Sn2AlCo2 (P-3m1), biaxially strained by +1% in the (10-10) plane by DFT (PBEsol) -> average DOS within approximately ±0.2 eV of the Fermi level 0.353 states/eV per atom, strain energy 2.391 meV per atom, average in-plane stress (σxx + σyy)/2 (tensile > 0) 2.440 GPa
PtNi3CoGe (P3m1) by DFT (PBEsol) -> average DOS within approximately ±0.2 eV of the Fermi level 1.279 states/eV per atom, near-EF spin polarization -53.62 %, largest local spin magnetic moment μ_spin 0.765 μ_B
InTi5 (Cmmm), +1.5% [010] uniaxial strain, lateral dimensions fixed by r2SCAN meta-GGA -> average DOS within approximately ±0.2 eV of the Fermi level 1.287 states/eV per atom
AuPd4In (Cmmm) by PBEsol+SOC -> average DOS within approximately ±0.2 eV of the Fermi level 0.451 states/eV per atom
Al3CoNb2 (R-3m) by r2SCAN meta-GGA -> average DOS within approximately ±0.2 eV of the Fermi level 0.773 states/eV per atom
Cd2Mn (P4/mmm) by r2SCAN meta-GGA (remark: not the ground state) -> average DOS within approximately ±0.2 eV of the Fermi level 0.503 states/eV per atom, mean Fermi speed 6.996 10⁵ m/s, near-EF spin polarization -40.79 %, Hill shear modulus 26.97 GPa, Hill-averaged Young's modulus 69.33 GPa, C11 102.1 GPa
Mg2Y6N (Fm-3m), -0.8% biaxial strain in the (001) plane by DFT (PBEsol) -> average DOS within approximately ±0.2 eV of the Fermi level 1.189 states/eV per atom, strain energy 1.042 meV per atom, average in-plane stress (σxx + σyy)/2 (tensile > 0) -0.770 GPa
beta′-Cu4Ti, biaxially strained by +4.5% in the (001) plane by SCAN -> average DOS within approximately ±0.2 eV of the Fermi level 0.380 states/eV per atom